- tetragonal strontium titanium trioxide (I4/mcm), Au_Ti center, charge -1, atom: Au with 6 O at 1.99 to 2.34 Å, part of the defect: r2SCAN ΔSCF (remark: such values missed their lab check, which had only other elements; the frozen core may make Au's shifts too large) Au 4f core-level shift with respect to Au_Ti in the -3 charge state 1.82 eV, Au 4f BE shift due to initial-state effects, relative to the Au-on-Ti defect at q = -3 2.36 eV, core-hole screening contribution to the Au 4f binding-energy shift with respect to substitutional Au_Ti with charge -3 -0.54 eV